Formula; Space group; Case; Functional; Remark; Lowest optical phonon at the zone centre (negative if imaginary) [cm⁻¹]
tetragonal copper aluminum bromide (CuAlBr₄); I-4, no. 82; in the unit cell of CuAlCl₄; PET-MAD-S 1.6 (machine-learned potential); -; 66.21
AgZnSO4F; C2/c; on the lattice of NaZnSO4F; SevenNet-l3i5 (machine-learned potential); -; 20.45
monoclinic zirconium titanium telluride (ZrTiTe₄); P2/m, no. 10; biaxial ε_∥ = +2.4%, (100) plane; HSE06+D3(BJ); -; 73.54
CaMg2Cd2; I4/mmm; -; HSE06; -; 70.81
cubic manganese silicide (Mn₃Si); Pm-3n, no. 223; -; r²SCAN; doubtful: the run may have ended in a false, metastable or unconverged electronic or spin state; 46.84
tetragonal Si₅C₃Ge₂; I-4m2, no. 119; -; HISS; -; 88.62
rhombohedral intermetallic Ni₃Sn₂Pb; R32, no. 155; -; r²SCAN; -; 75.82
trigonal In₂AlAs₂Sb; P3m1, no. 156; in the unit cell of In₂AlP₂Sb; HSE06; -; 33.17